Computed values

- PCl3 on unpassivated CoSi2(111), Si-Co-Si trilayer-terminated, molecular adsorbate, areal density 0.91 nm⁻²: rev-vdW-DF2 (remark: at best metastable, as a reacted form is lower in r2SCAN+rVV10) shortest bond from adsorbate P to surface Co 2.10 Å